When orthorhombic silver bismuth diselenide [Fdd2] is calculated with r2SCAN shifted to the HSE06 gap with spin–orbit coupling, the n(0) is 5.53, the electronic part of the relative permittivity (εel) is 30.6, the real part of the complex refractive index at 589 nm is 4.42, the Δn(λ → ∞) is 1.204, the optical birefringence at 589 nm is 0.236 and the direct optical absorption onset E_onset at 1 μm⁻¹ is 0.43 eV.

When tetragonal strontium trisulfide [P-421m] is calculated with r2SCAN shifted to the HSE06 gap, the n(0) is 2.41, the electronic part of the relative permittivity (εel) is 5.80, the real part of the complex refractive index at 589 nm is 2.54, the Δn(λ → ∞) is 0.155, the optical birefringence at 589 nm is 0.191 and the direct optical absorption onset E_onset at 1 μm⁻¹ is 2.82 eV.

When monoclinic gold gallium chloride (AuGa2Cl8) [C2/m] is calculated with r2SCAN+rVV10 shifted to the HSE06 gap, the n(0) is 1.84, the electronic part of the relative permittivity (εel) is 3.40, the real part of the complex refractive index at 589 nm is 1.88, the Δn(λ → ∞) is 0.188, the optical birefringence at 589 nm is 0.241 and the direct optical absorption onset E_onset at 1 μm⁻¹ is 1.86 eV.

We ran r2SCAN shifted to the HSE06 gap on orthorhombic bismuth molybdenum oxide (Bi2MoO6) [Cmce] and found that its n(0) is 2.73, its electronic part of the relative permittivity (εel) is 7.46, its real part of the complex refractive index at 589 nm is 3.02, its Δn(λ → ∞) is 0.090, its optical birefringence at 589 nm is 0.360 and its direct optical absorption onset E_onset at 1 μm⁻¹ is 1.29 eV.